compound, space group, case, measured, method, remark, result
orthorhombic AlGa₂As₃(010) surface, "Cmc2₁, no. 36", 10.4 Å slab, -, PBEsol, -, specific surface energy 0.63 J m⁻²
trigonal CsRbSnF₆, "P3m1, no. 156", -, -, PBEsol, -, shear modulus (VRH average) 10.68 GPa; VRH Young's modulus 27.78 GPa; C11 42.79 GPa; C12 18.37 GPa; C13 14.74 GPa
monoclinic LaYTa₂O₈, "P2, no. 3", "neutral tantalum self-interstitial (Taᵢ), simulation box of 24 atoms", -, PBEsol, -, total spin moment per cell 1 μB; maximum atom-resolved spin moment 0.359 μB
CaCu5-type SrCu₅, -, -, -, PBE, doubtful: it includes the strain energy of another functional's geometry, E_f -0.05 eV atom⁻¹
monoclinic Cd₆SSe₅, "Cm, no. 8", "bromine dopant on a selenium site (BrSe) (site 4 of 5), 1/15 substitution", -, PET-OMAD-S (machine-learned potential), -, substitution energy -0.03 eV
rock-salt NbC, -, -, bulk modulus 311 GPa (NaCl type), PET-OMAD-S (machine-learned potential), -, incompressibility 265 GPa
trigonal In₃GaAl₂N₆, "P3m1, no. 156", "neutral nitrogen vacancy defect (VN) (next to 4 Al), 36-atom supercell, referenced to the pure elements", -, r2SCAN, doubtful: it includes the strain energy of another functional's geometry, E_f 5.13 eV
monoclinic TaMo₂Cu₂Al₆, "Cm, no. 8", "neutral tantalum-on-molybdenum antisite (TaMo) (next to 8 Al, 3 Cu and 1 Mo), 33-atom supercell, referenced to the pure elements", -, AM05, doubtful: it includes the strain energy of another functional's geometry, E_f -0.05 eV